Calculated properties

Formula  System  Theory  Remark  Result
non-crystalline SiO2 bearing 4.1 fluorine atoms per nm²  etch step (*O)SiF3 + CF2(g) → SiF3-CF2-*O (CF2 inserting into the Si-O back bond; once the site has reacted with 2 HF), initial-state d(Si–F) = 1.56, 1.57, 1.57 Å, d(Si–O) = 1.60 Å, broken bond 1.60 Å, 1.45 nm² surface cell  transition-state theory on r2SCAN+rVV10  this method missed its lab check on barriers; one patch of a glass that a learned potential made; one site of one small amorphous model; the surface is metastable, as it has a lower form  log10 of the rate of crossing the barrier in s⁻¹ (from the gas at 1 Torr, per free site, 25 °C) -8.7; log10 of the rate of crossing the barrier in s⁻¹ (from the gas at 1 Torr, per free site, 250 °C) -5.1; log10 of the rate of crossing the barrier in s⁻¹ (from the gas at 1 Torr, per free site, 600 °C) -3.0; log10 of the rate constant of crossing the barrier in s⁻¹ (from the adsorbed state, 25 °C) -3.2; log10 of the rate constant of crossing the barrier in s⁻¹ (from the adsorbed state, 250 °C) 2.0; log10 of the rate constant of crossing the barrier in s⁻¹ (from the adsorbed state, 600 °C) 4.8
slab of Ge(111) whose top-layer atoms are each capped with one H  etch step (*Ge)SiH2(OH) + H2O(g) → *GeH + SiH2(OH)2(g) (H2O breaking the last Si-Ge back bond), simulation box with 1.25 nm² in-plane area  transition-state theory on r2SCAN+rVV10  this method missed its lab check on barriers  log10 of the rate of crossing the barrier in s⁻¹ (from the gas at 1 Torr, per free site, 25 °C) -11.8; log10 of the rate of crossing the barrier in s⁻¹ (from the gas at 1 Torr, per free site, 250 °C) -5.8; log10 of the rate of crossing the barrier in s⁻¹ (from the gas at 1 Torr, per free site, 600 °C) -2.5; log10 of the rate constant of crossing the barrier in s⁻¹ (from the adsorbed state, 25 °C) -8.2; log10 of the rate constant of crossing the barrier in s⁻¹ (from the adsorbed state, 250 °C) 0.1; log10 of the rate constant of crossing the barrier in s⁻¹ (from the adsorbed state, 600 °C) 4.5
β-Si3N4(0001) with 6.0 NH2 and 6.0 NH per nm²  reaction N-H* + TiBr4 → N-TiBr3* + HBr (first ligand exchange), 1.50 nm² cell  transition-state theory on HSE06-D3(BJ)//r2SCAN+rVV10  r2SCAN+rVV10 missed its lab check on barriers; a lower path may exist  log10 of the rate of crossing the barrier in s⁻¹ (from the gas at 1 Torr, per free site, 200 °C) 3.2; log10 of the rate of crossing the barrier in s⁻¹ (from the gas at 1 Torr, per free site, 300 °C) 2.6; log10 of the rate of crossing the barrier in s⁻¹ (from the gas at 1 Torr, per free site, 400 °C) 2.2; log10 of the rate constant of crossing the barrier in s⁻¹ (from an intermediate, 100 °C) -0.1; log10 of the rate constant of crossing the barrier in s⁻¹ (from an intermediate, 200 °C) 2.6; log10 of the rate constant of crossing the barrier in s⁻¹ (from an intermediate, 300 °C) 4.4
hydrogen-passivated silicon (111) surface  reaction SnH4(g) + H* → SnH3* + H2(g) (exchange with a surface group; the molecule's Sn atom gives one of its own H atoms to the leaving group, and takes the surface's) at a surface Si atom, simulation box cross-sectional area: 1.15 nm2  transition-state theory on HSE06-D3(BJ)//r2SCAN+rVV10 with a CCSD(T) cluster correction  not checked against measurements  log10 of the rate of crossing the barrier in s⁻¹ (from the gas at 1 Torr, per free site, 400 °C) -9.6; log10 of the rate of crossing the barrier in s⁻¹ (from the gas at 1 Torr, per free site, 600 °C) -6.2; log10 of the rate of crossing the barrier in s⁻¹ (from the gas at 1 Torr, per free site, 800 °C) -4.0; log10 of the rate of crossing the barrier in s⁻¹ (from the gas at 1 Torr, per free site, 1000 °C) -2.4; log10 of the rate constant of crossing the barrier in s⁻¹ (from the adsorbed state, 400 °C) -2.3
bare Si0.5Ge0.5(100) in the p(2×2) buckled-dimer reconstruction  etch step CHF3(g) → CHF2 (on 1 Ge) + F (on 1 Si) (CHF3 breaking its C-F bond), simulation box with 1.22 nm² in-plane area  transition-state theory on RPBE//r2SCAN+rVV10  not checked against measurements; one random arrangement of the alloy  log10 of the rate of crossing the barrier in s⁻¹ (from the gas at 1 Torr, per free site, 25 °C) -15.9; log10 of the rate of crossing the barrier in s⁻¹ (from the gas at 1 Torr, per free site, 250 °C) -8.3; log10 of the rate of crossing the barrier in s⁻¹ (from the gas at 1 Torr, per free site, 600 °C) -4.0